Simulation summary

rev-vdW-DF2 predicts that the reaction Ru(cymene)(chd)* → Ru(chd)* + cymene* on Ru(10-15) precovered with 5.9 NH per nm² (1.69 nm² cell, chd: 1,3-cyclohexadiene, cymene: p-cymene) (remark: the barrier may be far too high, as the path may not begin at the reactant's lowest pose; the layer rearranges into a higher form than its reference, and a lower one may exist; the search may have missed a lower arrangement of the layer) has a d$_{TS}$(Ru-C), breaking bond of 3.15 angstrom, an absolute value of the transition-state imaginary frequency, frozen slab of 48 cm-1, a q$_{Bader}$(ads) at the TS of -0.65 e and a zero-point energy correction to the forward activation energy of 0.00 eV.